Simulation summary

Compound & Case & Functional & Remark & Initial-state Zn 1s core-level shift (CLS) from the mean Zn binding energy in the defect-free film [eV] & Zn 1s binding energy shift in the initial-state approximation, relative to the same atom without the defect [eV] \\
\hline
amorphous GaZnO_x (Ga/Zn = 1/2) & Zn atom (neighbours O at 1.92, 2.01 and 2.02 Å; H at 1.74 Å; nearest metal Zn at 2.60 Å; 1.74 Å from the defect) at an O vacancy holding one H (charge -1; as H on metal; the missing O was bonded to 1 Ga and 3 Zn; nearest metals Zn at 1.3 Å, Ga at 1.7 Å, Zn at 2.0 Å, Zn at 2.1 Å and Zn at 3.2 Å) & r²SCAN & not checked against measurements; a learned potential made the glass; it may ionize in a larger cell; metals trap two of the electrons, and in HSE06 such forms are almost never as stable as charge +1; without the cell's charged background, about 0.2 eV higher per unit of positive charge; with the core hole its sign may differ & 0.48 & 0.52 \\